Simulation summary

(110)-oriented Sn2Pb3S3Se2 surface in I4mm, slab thickness = 11.8 Å; HSE06; ionization energy: 4.67 eV
(11-20)-oriented SnCdCl6 surface in R-3, slab thickness = 9.4 Å; LDA; ionization energy: 7.67 eV
16H polytype of CdI2 in P63mc, atomically thin sheet, N = 3 layers; HSE06+D3; ionization energy: 6.99 eV
(110)-oriented Ag3KTe2 surface in C2/m, slab thickness = 8.6 Å; PBEsol; ionization energy: 3.97 eV
(100)-oriented ordered In0.2Ga0.8Sb surface in Imm2, slab thickness = 8.8 Å; HSE06; ionization energy: 4.90 eV
(010)-oriented CdBeSe2 surface in Pmc21, slab thickness = 7.0 Å; r2SCAN+D3(BJ); ionization energy: 5.75 eV
(001)-oriented PbBa4At4 surface in C2/m, slab thickness = 10.6 Å; WC; ionization energy: 3.48 eV
MnCa2I6 in P-31m, atomically thin sheet, N = 2 layers; SOGGA; ionization energy: 5.88 eV